{"compound": "cubic MgTeO4", "space_group": "#216", "method": "r2SCAN", "onset of strong absorption (10 per μm) [eV]": 4.626, "reflectance at 589 nm [%]": 3.727, "refractive index at 589 nm": 1.478, "extinction coefficient at 589 nm": 0.000, "refractive index at 193 nm": 1.304, "extinction coefficient at 193 nm": 0.004}
{"compound": "tetragonal VGeO4", "space_group": "#109", "method": "MGGAC", "onset of strong absorption (10 per μm) [eV]": 2.536, "reflectance at 589 nm [%]": 21.79, "refractive index at 589 nm": 2.748, "extinction coefficient at 589 nm": 0.078, "refractive index at 193 nm": 2.319, "extinction coefficient at 193 nm": 1.048}
{"compound": "alpha-PbO2-type GeO2", "space_group": "#60", "measured": "GeO2 (amorphous): refractive index 1.607 (at 589 nm)", "method": "r2SCAN", "onset of strong absorption (10 per μm) [eV]": 5.369, "reflectance at 589 nm [%]": 11.60, "refractive index at 589 nm": 2.033, "extinction coefficient at 589 nm": 0.000, "refractive index at 193 nm": 2.286, "extinction coefficient at 193 nm": 0.323}
{"compound": "tetragonal Al5GaAs6", "space_group": "#115", "system": "neutral As_Al (site 1 of 3), simulation box of 48 atoms", "method": "r2SCAN", "onset of strong absorption (10 per μm) [eV]": 2.767, "reflectance at 589 nm [%]": 29.00, "refractive index at 589 nm": 3.311, "extinction coefficient at 589 nm": 0.266, "refractive index at 193 nm": 1.303, "extinction coefficient at 193 nm": 2.733}
{"compound": "zinc-blende BP", "space_group": "F-43m", "measured": "refractive index 3 (at 632.8 nm, 298 K, Brewster angle)", "method": "r²SCANh", "onset of strong absorption (10 per μm) [eV]": 4.193, "reflectance at 589 nm [%]": 24.96, "refractive index at 589 nm": 2.997, "extinction coefficient at 589 nm": 0.000, "refractive index at 193 nm": 5.350, "extinction coefficient at 193 nm": 1.752}
{"compound": "tetragonal MgSO4", "space_group": "#82", "measured": "MgSO4 (orthorhombic, Cmcm): refractive index 1.56 (at 589 nm, single value)", "method": "SCAN", "onset of strong absorption (10 per μm) [eV]": 8.544, "reflectance at 589 nm [%]": 3.148, "refractive index at 589 nm": 1.431, "extinction coefficient at 589 nm": 0.000, "refractive index at 193 nm": 1.547, "extinction coefficient at 193 nm": 0.000}
{"compound": "Ag4Cd2SiGeS8", "space_group": "Pm", "method": "PBEsol", "onset of strong absorption (10 per μm) [eV]": 2.523, "reflectance at 589 nm [%]": 25.07, "refractive index at 589 nm": 2.982, "extinction coefficient at 589 nm": 0.253, "refractive index at 193 nm": 2.162, "extinction coefficient at 193 nm": 1.765}
{"compound": "monoclinic SnSe", "space_group": "#11", "measured": "SnSe (Pnma): refractive index 3.8 (at 589 nm)", "method": "r²SCAN+rVV10", "onset of strong absorption (10 per μm) [eV]": 1.149, "reflectance at 589 nm [%]": 56.58, "refractive index at 589 nm": 4.976, "extinction coefficient at 589 nm": 3.182, "refractive index at 193 nm": 0.941, "extinction coefficient at 193 nm": 2.049}